Simulation summary

LDA on r2SCAN+rVV10 geometries gives a free-standing (001) slab of monoclinic (P21/c) Hf$_{0.5}$Zr$_{0.5}$O$_2$ with 6 cation layers (Hf and Zr in alternate planes, 2×1 cell, bare, doped with 1 N for O and 1 F for O per 53 Å² cell, dopants in the outermost cation layer at the face with the lower vacuum level before doping) (remark: not checked against measurements) a N doping energy relative to HF and NH$_3$ as reactants and H$_2$O as product of 0.876 eV per N and a vacuum-level offset relative to its undoped value (high-E$_{vac}$ face minus low-E$_{vac}$ face, labelled prior to doping) of 0.11 eV.